First-principles data

Formula	Space group	System	Theory	Energy of substitution [eV]
Al1 Cu2 Ti1	Fm-3m	Ga on the Al site, 1 out of 8	BEEF-vdW	0.3